Calculated properties

r2SCAN on HSE06 geometries run on diamond cubic Si [Fd-3m], Co on Si's site, charge 0, spin 1/2, about C3v symmetry, nucleus: Si with 4 Si at 2.35 to 2.38 Å, 3.81 Å from the atom with the most spin, mean of 6 alike (remark: not fully relaxed; may be spin-contaminated; the isotropic part lacks core polarization) finished: ²⁹Si a_iso = 3.31 MHz, silicon-29 dipolar hyperfine coupling constant (A∥ − A_iso)/2 = 1.10 MHz
PBEsol on HSE06 geometries run on beta-SiC, silicon–carbon divacancy, 3C polytype, charge +1, spin 3/2, about C3v symmetry, nucleus: Si with 4 C at 1.88 to 1.89 Å, 4.61 Å from the atom with the most spin, mean of 6 alike (remark: a state with opposed spins is lower; not HSE06's ground state; the isotropic part lacks core polarization) finished: ²⁹Si a_iso = -2.13 MHz, silicon-29 dipolar hyperfine coupling constant (A∥ − A_iso)/2 = -0.49 MHz
HSE run on β-Si3N4, N vacancy paired with P on the Si site, charge -1, spin 1/2, on the N site with 3 Si at a mean 1.74 Å, about C1 symmetry, nucleus: Si with 4 N at 1.73 to 1.74 Å, 5.03 Å from the atom with the most spin (remark: this charge is never the stable one; the isotropic part lacks core polarization) finished: ²⁹Si a_iso = -48.5 MHz, silicon-29 dipolar hyperfine coupling constant (A∥ − A_iso)/2 = -2.49 MHz